First-principles data

Within r²SCAN+rVV10, triclinic Rb₂PuI₆ (space group P1̄) is found to have a CBM effective mass of 11.00 m_0.
triclinic Ba₄Bi₃F₁₇ (space group P1) was studied in r2SCAN, where its CBM effective mass equals 16.00 m_0.
Within r²SCAN+rVV10, ZnBrCl (space group Cmc21) is found to have a CBM effective mass of 0.36 m_0.
Rb3Ac3PuS8 (space group R-3m) was studied in r²SCAN+rVV10, where its CBM effective mass equals 19.00 m_0.
Within r2SCAN, Ba6PuO8 (space group Fm-3m) is found to have a CBM effective mass of 3.90 m_0.
orthorhombic CrVW₂O₈ (space group Cmmm) was studied in r²SCAN+U, where its CBM effective mass equals 1.40 m_0.
Within r²SCAN+rVV10, trigonal AlSiSe₃ (space group P3̄1m) is found to have a CBM effective mass of 0.19 m_0.
Rb2MoO3(SeO3) (space group Pnma) was studied in r2SCAN, where its CBM effective mass equals 3.30 m_0.